* rutile TiO2, Tc_Ti center, total magnetic moment 3 μB for q = -2 and 4 μB for q = -3: HSE (remark: depends on the cell's size) charge-state transition level (2−/3−) referenced to the VBM 3.06 eV, charge-state transition level (2−/3−) under the CBM 0.36 eV
* α-As2Te3 (space group C2/m, No. 12), Pb_As center, 4i lattice site, nearest-neighbour shell of 3 Te atoms, mean separation 2.67 Å: DD-RSH-CAM (remark: not converged with the cell's size; spin-orbit coupling matters here, and is left out; a charge may not be stable; this method missed its lab check) charge-state transition level (+/−) referenced to the VBM 0.01 eV, charge-state transition level (+/−) under the CBM 0.59 eV
* 4H-SiC, F_C–C_Si complex, at the h site of Si and the k site of C, spin moment 1 μB in charge state 0 and 0 μB in charge state -1: HISS (remark: this method missed its lab check) charge-state transition level (0/−) referenced to the VBM 3.36 eV, charge-state transition level (0/−) under the CBM 0.32 eV
* diamond cubic Si (space group Fd-3m), As on Si's site next to interstitial N, net spin 0 μB at charge +2 and 1 μB at charge +1: DD-r²SCAN (remark: one charge is never the lowest (negative U); the pair isn't bound at some charges) charge-state transition level (2+/+) referenced to the VBM 0.15 eV, charge-state transition level (2+/+) under the CBM 1.00 eV
* Al4Sb3As (space group P-43m), interstitial Cl, an ordered alloy: HSE (remark: a lower state may be missing; spin-orbit coupling matters here, and is left out; this method missed its lab check) charge-state transition level (+/−) referenced to the VBM 0.52 eV, charge-state transition level (+/−) under the CBM 0.90 eV
* substitutional carbon on the inner nitrogen sublattice of a free-standing MoSi2N4 monolayer: r²SCAN+rVV10 (remark: a shallow level, mostly set by the cell's size; depends on the cell's size; such values missed their lab check) charge-state transition level (0/−) referenced to the VBM 0.42 eV, charge-state transition level (0/−) under the CBM 1.48 eV, absolute (0/-1) transition level (vacuum level = 0) -5.05 eV
* ZnO, V_O–Ag_Zn complex, lowest-energy structure taken separately for each charge: HSEsol (remark: not checked against measurements) charge-state transition level (+/−) referenced to the VBM 1.55 eV, pressure coefficient of the (+1/-1) transition level relative to the valence band maximum -49 meV/GPa, rate of change with pressure of EC − ET for the (+1/-1) level 64 meV/GPa
* Si2CN4 (space group Aea2, No. 41), In_C center: DD-RSH-CAM (remark: a charge may not be stable; this method missed its lab check) charge-state transition level (2+/+) referenced to the VBM 2.12 eV, charge-state transition level (2+/+) under the CBM 5.34 eV, charge-state transition level (+/0) referenced to the VBM 2.36 eV, charge-state transition level (+/0) under the CBM 5.10 eV
* MgO, Ag_Mg center, total magnetic moment 1 μB for q = 0 and 0 μB for q = -1: HISS (remark: this method missed its lab check) charge-state transition level (0/−) referenced to the VBM 3.19 eV, charge-state transition level (0/−) under the CBM 4.62 eV
* InP, As_In center, total magnetic moment 1 μB for q = +1 and 0 μB for q = 0: r²SCAN (remark: this method missed its lab check) charge-state transition level (+/0) referenced to the VBM 0.64 eV, charge-state transition level (+/0) under the CBM 0.39 eV
* ordered AlSb0.125As0.875 (space group F-43m, No. 216), O_As center, ordered alloy, 24g site, CN = 4 (Al), mean bond 2.47 Å: HSE (remark: this method missed its lab check) charge-state transition level (+/−) referenced to the VBM 1.01 eV, charge-state transition level (+/−) under the CBM 0.66 eV
* baddeleyite-type HfO2, H_i–S_O complex, O site surrounded by 3 Hf atoms averaging 2.08 Å away, m_tot(q = +2) = 1 μB, m_tot(q = +1) = 0 μB: HSE (remark: it has rearranged away from the named sites; one charge is never the lowest (negative U)) charge-state transition level (2+/+) referenced to the VBM 1.37 eV, charge-state transition level (2+/+) under the CBM 4.35 eV
* Ga7AlAs8 (space group F-43m), Re on Al's site, an ordered alloy: HSE (remark: spin-orbit coupling matters here, and is left out; less sure for a partly filled d or f shell) charge-state transition level (+/0) referenced to the VBM 0.30 eV, charge-state transition level (+/0) under the CBM 1.18 eV
* luzonite Ga0.75Al0.25As, Ge_Ga center, alloy with an ordered atomic arrangement: HSE (remark: a less sure level; this method missed its lab check) charge-state transition level (+/0) referenced to the VBM 1.65 eV, charge-state transition level (+/0) under the CBM 0.02 eV
* rutile SnO2 (space group P42/mnm), Nb on Sn's site next to a vacancy of Sn, in its lowest form at each charge: r²SCAN (remark: not checked against measurements) charge-state transition level (2−/3−) referenced to the VBM 1.23 eV, pressure coefficient of the (-2/-3) transition level relative to the valence band maximum 10 meV/GPa, rate of change with pressure of EC − ET for the (-2/-3) level 44 meV/GPa
* 2H-WS2 (space group P63/mmc, No. 194), H_i center, total magnetic moment 1 μB for q = 0 and 0 μB for q = -1: DD-r²SCAN charge-state transition level (0/−) referenced to the VBM 1.16 eV, charge-state transition level (0/−) under the CBM 0.35 eV
* Bi3SbTe6 (space group R-3m), Sn on Te's site, an ordered alloy, on the 6c site with 3 Bi neighbours at a mean 3.07 Å: DD-RSH-CAM (remark: spin-orbit coupling matters here, and is left out; this method missed its lab check) charge-state transition level (0/2−) referenced to the VBM 0.18 eV, charge-state transition level (0/2−) under the CBM 0.38 eV
* cristobalite-like GeSe2 (space group I-42d), interstitial Pd: G0W0@r²SCAN + r²SCAN+rVV10 relaxation energies (remark: a lower state may be missing; less sure for a partly filled d or f shell; not converged with the cell's size; not checked against measurements) charge-state transition level (+/0) referenced to the VBM 0.99 eV
* ordered Hf0.5Zr0.5O2 (space group Pc, No. 7), V_O–Y_Zr complex, O site, CN = 1 Hf + 2 Zr, ⟨d⟩ = 2.11 Å, M = 0 μB (q = +1) and 1 μB (q = 0): r²SCAN (remark: this method missed its lab check) charge-state transition level (+/0) referenced to the VBM 3.06 eV, charge-state transition level (+/0) under the CBM 1.41 eV
* wurtzite GaN (space group P63mc), Ge on Ga's site next to interstitial N, net spin 2 μB at charge +2 and 1 μB at charge +1: HSE (remark: the pair isn't bound at some charges) charge-state transition level (2+/+) referenced to the VBM 1.16 eV, charge-state transition level (2+/+) under the CBM 2.05 eV
* cubic La2O3, Ar_i center: r²SCAN with HSE06 band edges (remark: the carriers may be the host's own; a lower state may be missing; r2SCAN misplaces the host's 4f levels; a charge may not be stable; the host's gap may be too narrow; the carriers probably lie mostly on the host's atoms; the guest may have taken a host atom's site) charge-state transition level (2+/0) referenced to the VBM 0.32 eV, charge-state transition level (2+/0) under the CBM 4.60 eV
* GaAs, Ru_i center, total magnetic moment 0 μB for q = +2 and 1 μB for q = +1: HISS (remark: this method missed its lab check) charge-state transition level (2+/+) referenced to the VBM 0.24 eV, charge-state transition level (2+/+) under the CBM 1.48 eV
* Mg3CdTe4 (space group P-43m), B on Te's site, an ordered alloy: HSE (remark: spin-orbit coupling matters here, and is left out; the host's gap may be too narrow) charge-state transition level (−/2−) referenced to the VBM 2.28 eV, charge-state transition level (−/2−) under the CBM 0.47 eV
* zircon-type HfSiO4, Pt_i center: HSE (remark: a lower state may be missing; spin-orbit coupling matters here, and is left out; less sure for a partly filled d or f shell; a charge may not be stable; the host's gap may be too narrow; this method missed its lab check) charge-state transition level (4+/3+) referenced to the VBM 1.34 eV, charge-state transition level (4+/3+) under the CBM 5.91 eV, charge-state transition level (3+/2+) referenced to the VBM 1.51 eV, charge-state transition level (3+/2+) under the CBM 5.74 eV, charge-state transition level (2+/+) referenced to the VBM 3.00 eV, charge-state transition level (2+/+) under the CBM 4.25 eV